First-principles data

wurtzite GaN (space group P63mc), B on Ga's site next to Mg on Ga's site, charge -1, C1 symmetry by r2SCAN meta-GGA → minimum B-N bond distance at the defect site 1.593 Å, net spin magnetic moment 0 μ_B
beta-Si3N4 (space group P6_3/m), Hf_{Si}–B_{Si} center, net charge -1, C1 with pseudo-Cs symmetry by PBEsol at r2SCAN's lattice → minimum B-N bond distance at the defect site 1.522 Å